Formula	Symmetry	Case	Method	Remark	Specific surface energy [J/m2]
ZnSb2(100)	No. 33	-	r2SCAN+rVV10	-	0.44
KRbAs(0001)	No. 166	-	r2SCAN	-	0.16
Nb5TcNi2B6	Cm	(20-3) surface, no spin	r2SCAN	-	3.17
WNb3(001)	No. 67	-	r2SCAN	-	2.18
AlCu6Si(010)	No. 25	-	r2SCAN	-	1.40
MgBa2AsP(130)	No. 36	-	r2SCAN+rVV10	-	0.70
ScAgS2(011)	No. 62	-	r2SCAN	perhaps lowered by a distortion	0.53
SnPtO4(100)	No. 18	-	r2SCAN	-	1.77
C40 TaSi2	P6422	(0001) surface	r2SCAN	-	2.51
ordered Sn0.25Ge0.75O2(001)	No. 71	-	r2SCAN	-	1.11
D022 Pt3Ta(114)	No. 139	-	r2SCAN	-	2.30
AgPt4La(211)	No. 216	-	r2SCAN	-	1.58
PbZn2N(0001)	No. 194	-	r2SCAN	-	0.45
Ta3Ag5F20(112)	No. 35	-	r2SCAN	perhaps lowered by a distortion	0.16
PrRb2SbSe4(11-3)	No. 11	-	r2SCAN+rVV10	-	0.35
BeCd2ZnAs8	P-1	(100) surface	r2SCAN+rVV10	-	0.52
TaSc2B6(10-13)	No. 191	-	r2SCAN	-	2.77
AgCuGa2O4	P-6m2	(20-21) surface	r2SCAN	may be polar	1.07
Pd3CuO4(021)	No. 53	-	r2SCAN+rVV10	may be polar	1.74
ordered Mg0.5Cd0.5Sb2(311)	No. 22	-	r2SCAN+rVV10	may be polar	0.54
LaSiSb(130)	No. 63	-	r2SCAN	-	0.78
ScV2MoC3H(20-1)	No. 12	-	r2SCAN	-	1.72
PtBa4P2(211)	No. 122	-	r2SCAN+rVV10	perhaps lowered by a distortion	0.69
CuBiTe2(0001)	No. 156	-	r2SCAN	-	0.14